Computed values

r2SCAN+DMFT at 600 K with a fixed double counting, paramagnetic predicts that TiMn₂GeC [No. 63] (double counting: fixed, bands: r2scan, kelvin: 600) has a DMFT spectral gap in the paramagnetic state of 0.0 eV, a long-time μ_loc (DMFT) of 1.48 μB and an instantaneous on-site magnetic moment m_inst (DMFT) of 2.41 μB.
PBEsol+DMFT at 600 K with a fixed double counting, paramagnetic gives NbFe₄Al₈ [No. 139] (double counting: fixed, bands: pbesol, kelvin: 600) a DMFT spectral gap in the paramagnetic state of 0.0 eV, a correlation-induced mass enhancement calculated with DMFT of 2.43, a DMFT Sommerfeld coefficient per mole of formula units of 143.2 mJ/(mol K²), a maximum single-axis long-lived local moment of the paramagnetic phase from DMFT of 0.93 μB and a largest instantaneous local magnetic moment along one axis from DMFT of 1.87 μB.
PBEsol+DMFT at 600 K with a fixed double counting, paramagnetic gives Ni5Rh6Be5 [P4/mmm] (double counting: fixed, kelvin: 600) a DMFT spectral gap in the paramagnetic state of 0.0 eV, a correlation-induced mass enhancement calculated with DMFT of 1.70, a DMFT Sommerfeld coefficient per mole of formula units of 70.2 mJ/(mol K²), a maximum single-axis long-lived local moment of the paramagnetic phase from DMFT of 0.40 μB and a largest instantaneous local magnetic moment along one axis from DMFT of 1.17 μB.
PBEsol+DMFT at 600 K with a fixed double counting, paramagnetic predicts that Mo2MnAlGe5 [C2] (double counting: fixed, bands: pbesol, kelvin: 600) has a DMFT spectral gap in the paramagnetic state of 0.0 eV, a maximum single-axis long-lived local moment of the paramagnetic phase from DMFT of 0.40 μB and a largest instantaneous local magnetic moment along one axis from DMFT of 2.01 μB.
PBEsol+DMFT at 600 K with a fixed double counting, paramagnetic predicts that CoTiN2 [P3m1] (double counting: fixed, bands: pbesol, kelvin: 600) has a DMFT spectral gap in the paramagnetic state of 0.0 eV, a correlation-induced mass enhancement calculated with DMFT of 3.48, a DMFT Sommerfeld coefficient per mole of formula units of 29.0 mJ/(mol K²), a maximum single-axis long-lived local moment of the paramagnetic phase from DMFT of 1.46 μB and a largest instantaneous local magnetic moment along one axis from DMFT of 2.00 μB.
PBEsol+DMFT at 600 K with a fixed double counting, paramagnetic gives Lu2Mn3Ru [P63/mmc] (double counting: fixed, kelvin: 600) a DMFT spectral gap in the paramagnetic state of 0.0 eV, a maximum single-axis long-lived local moment of the paramagnetic phase from DMFT of 2.90 μB and a largest instantaneous local magnetic moment along one axis from DMFT of 3.24 μB.
PBEsol+DMFT at 600 K with a fixed double counting, paramagnetic gives NaTi(CN₂)₂ [No. 166] a DMFT spectral gap in the paramagnetic state of 0.0 eV, a correlation-induced mass enhancement calculated with DMFT of 2.86, a DMFT Sommerfeld coefficient per mole of formula units of 21.1 mJ/(mol K²), a largest instantaneous local magnetic moment along one axis from DMFT of 1.47 μB and a maximum single-axis long-lived local moment of the paramagnetic phase from DMFT of 0.70 μB.
r2SCAN+DMFT at 600 K, paramagnetic gives NaCu₂O₄ [No. 88] (double counting: following, bands: r2scan, kelvin: 600) a DMFT spectral gap in the paramagnetic state of 0.0 eV and a correlation-induced mass enhancement calculated with DMFT of 1.02.